Computed values

When Ti4Ru5Ge in No. 123 is calculated with r2SCAN, the mean Bader basin volume (Ti) is 9.0 Å³, the mean Bader basin volume (Ru) is 18.7 Å³ and the mean Bader basin volume (Ge) is 12.7 Å³.
We ran r2SCAN on Ca2MgAu4Si3 in No. 115 and found that its mean Bader basin volume (Ca) is 13.9 Å³, its mean Bader basin volume (Mg) is 6.1 Å³, its mean Bader basin volume (Au) is 27.4 Å³ and its mean Bader basin volume (Si) is 17.3 Å³.
We ran r2SCAN on YInGe2 in No. 123 and found that its mean Bader basin volume (Y) is 15.6 Å³, its mean Bader basin volume (In) is 22.4 Å³ and its mean Bader basin volume (Ge) is 23.8 Å³.
We ran r2SCAN+rVV10 on alpha-SrHfSe3 and found that its mean Bader basin volume (Sr) is 19.0 Å³, its mean Bader basin volume (Hf) is 13.2 Å³ and its mean Bader basin volume (Se) is 32.7 Å³.
We ran r2SCAN on Y3Pd3Al in No. 63 and found that its mean Bader basin volume (Y) is 16.7 Å³, its mean Bader basin volume (Pd) is 28.6 Å³ and its mean Bader basin volume (Al) is 15.2 Å³.
When Rb2KHgF5 in No. 71 is calculated with r2SCAN, the mean Bader basin volume (Rb) is 25.8 Å³, the mean Bader basin volume (K) is 23.6 Å³, the mean Bader basin volume (Hg) is 17.3 Å³ and the mean Bader basin volume (F) is 17.5 Å³.
We ran r2SCAN on Sc6PdIn3 in P21/m and found that its mean Bader basin volume (Sc) is 13.8 Å³, its mean Bader basin volume (Pd) is 34.1 Å³ and its mean Bader basin volume (In) is 34.5 Å³.
We ran r2SCAN on Sr3Au2Ga4 in No. 12 and found that its mean Bader basin volume (Sr) is 19.8 Å³, its mean Bader basin volume (Au) is 32.8 Å³ and its mean Bader basin volume (Ga) is 25.9 Å³.